Computed values

Pd4Ag (Immm, #71), (110) facet, 9.0-Å-thick slab by PBEsol => D(E) averaged from about 0.2 eV below to about 0.2 eV above EF 1.782 states/eV per atom
BiSb3SeTe5, neutral vacancy on the Te sublattice (VTe) (site 2 of 5) in a sheet, 20 atoms per supercell by LDA (remark: doubtful) => valence band maximum below the vacuum level 4.7 eV
Pb4AsI5 (P-1, #2), neutral As interstitial (As_i), 30-atom host supercell, chemical potentials taken from the elemental phases by PBEsol (remark: doubtful) => E_f 1.3 eV
ordered YTa0.5Nb0.5N2O (Pm, #6) by MACE-MPA-0 (machine-learned potential) => atomic volume 13 Å³ per atom
MgFeIr2 (Fm-3m, #225) by PBEsol => magnetic moment 1.0 μB/atom
PtNi2CuAl4 (Pmmm, #47), neutral Cu-on-Ni antisite defect (CuNi) (site 2 of 2), 32-atom host supercell, chemical potentials taken from the elemental phases by HSE06 (remark: doubtful: it includes the strain energy of another functional's geometry) => E_f 1.0 eV
TaNb2WC4 (R3m, #160), (11-20) facet, 6.3-Å-thick slab by r2SCAN+SOC => vacuum work function 4.1 eV
ZnGaAlS4 (I-4, #82), Cu replacing Zn (CuZn), 1 out of 5 by MS-PBEl => total spin moment per cell 1 μ_B, largest on-site spin moment 0.435 μ_B
TiMo2, thin film exposing the (110) face, around 11 angstroms thick, outermost titanium swapped out for aluminum by HSE12s+SOC => theoretical VBM–CBM gap 0.0 eV
Pt11In5 (P2/m, #10), neutral vacancy on the Pt sublattice (VPt) (site 3 of 7), 32 atoms per supercell by PBEsol => D(E) averaged from about 0.4 eV below to about 0.4 eV above EF 0.433 states/eV per atom
MgZrAl (P-62m), (10-10) surface, 20.4 Å film by WC (remark: doubtful: it includes the strain energy of another functional's geometry) => γ_surf 1.7 J/m^2
V6GeSb (Pm-3), P substituting for Sb, 1 in 4 by r²SCAN => D(E) averaged from about 0.4 eV below to about 0.4 eV above EF 0.999 states/eV per atom
ThCr2Si2-type RbCo2Se2, (101) facet, 11.0-Å-thick slab by r2SCAN+rVV10 => γ_surf 0.6 J/m^2
LaZr2Ga2 (I4/mmm, #139), (100) facet, 6.4-Å-thick slab by HSE06 => D(E) averaged from about 0.2 eV below to about 0.2 eV above EF 0.859 states/eV per atom
Cd2ZnSeTe2 (I-4m2, #119), (100) facet, 4.4-Å-thick slab by optB88-vdW => electron affinity χ 3.7 eV
W2ReS3Se3 (Cm, #8) by r2SCAN+D3(BJ) => atomic volume 19 Å³ per atom